## Cu(P(CH3)3)(acac) adsorbed on Al-terminated θ-CuAl2(001) precovered with 10.9 Al per nm², 1.83 nm² cell, acac: acetylacetonate
r²SCAN+rVV10//rev-vdW-DF2 results
remark: the same calculation in rev-vdW-DF2 missed its lab check on clean surfaces; the surface itself rearranges; an adsorbed state may be short-lived; it may split as it lands; a bond is so stretched that an adsorbate may be little more than its pieces; the clean surface was searched harder than the layer; it binds differently on the clean surface
change in adsorption energy from the clean surface (positive if weaker): 0.59 eV

## bare Si(111), with adatoms and rest atoms (2×2), Cl atom (bonded to Hf; Cl-Hf 2.37 Å; one of 2 alike) of intact adsorbed HfCl4, coverage 0.65 per nm²
PBEsol ΔSCF on r²SCAN+rVV10 geometries results
remark: not checked against measurements; the real surface's full reconstruction is left out; partly dissociated, with a bond stretched by over 18%; at best metastable, as a reacted form is lower
core-level Cl 2p3/2 binding-energy shift (relative to Cl bonded to Hf in gaseous HfCl4): -2.61 eV

## monoclinic HfO2(-111), starting from the bare surface, with 2 Cl put in place of O at 5.3 per nm², recoil ejection of HfCl2 from the surface, 19.99 eV recoil along the outward surface normal applied to HfCl2 as a unit, bridging ligands included, 4 Hf-O and 2 Cl-Hf surface bonds, Hf 5.73 Å beneath the topmost atom, 1.31 nm² supercell, T = 0 K, single MD trajectory, fragment taken as the kicked atoms with any ligands carried along, less any that detached
r²SCAN molecular dynamics results
remark: may be off, as the trajectory didn't conserve energy well
force pulling the departing fragment back (at 131.86 fs): 3.15 eV/Å
force pulling the departing fragment back (at 165.13 fs): -1.41 eV/Å
force pulling the departing fragment back (at 204.48 fs): -2.07 eV/Å
force pulling the departing fragment back (at 243.48 fs): -0.99 eV/Å
force pulling the departing fragment back (at 282.48 fs): 1.72 eV/Å
force pulling the departing fragment back (at 321.48 fs): 3.49 eV/Å

## perovskite cell of 8 SrTiO3 units with co-substitution of 2 Sr by Na and 2 Ti by Ta, SG Cm, 1 SQS, stress = 0, pseudocubic a ≤ b ≤ c
r²SCAN+rVV10 results
remark: not checked against measurements
lattice constant a: 3.899 Å
lattice constant b: 3.910 Å
lattice constant c: 3.910 Å
volume per formula unit: 59.59 Å³
mean bond angle at the anions that join octahedra: 167.4 degrees
largest deviation of a cell angle from 90°: 0.2 degrees

## α-Al2O3 (space group #167), complex of a substitutional nitrogen impurity at the oxygen site and a substitutional silicon impurity at the aluminum site, charge +1, C1 symmetry, atom: the defect's N, with 1 Si and 3 Al as neighbours
RPBE at r²SCAN's lattice results
single-atom (Einstein) wavenumber (stiffest axis, with all other atoms held): 736 cm-1

## amorphous In2O3 (in cells of 150 atoms)
DFT-HSE06 results
remark: a learned potential made the glass; this method's gaps are too narrow, to judge by measurements; larger cells give narrower gaps
theoretical gap with tail states: 1.87 eV

## GaN, complex of a substitutional manganese impurity at the gallium site and a substitutional sulfur impurity at the nitrogen site, charge +1, spin 2, about Cs symmetry, nucleus: N with 4 Ga at 1.96 to 1.98 Å, 2.75 Å from the atom with the most spin
DFT-HSE06 results
principal ¹⁴N hyperfine value (smallest in size): 2.54 MHz
principal ¹⁴N hyperfine value (middle in size): 2.76 MHz
principal ¹⁴N hyperfine value (largest in size): 4.18 MHz
core-polarization part of the isotropic ¹⁴N hyperfine coupling: -0.18 MHz

## near-interface N vacancy with incorporated H in the Si2N2O/Si(001) stack, distance from interface 1 into the Si: 0.2 Å
HISS results
remark: one site in one model; shallow levels aren't counted; the defect moves or rebonds away from this site; includes a wider rearrangement of the stack
stable charge across the gap of Si: 0.00 e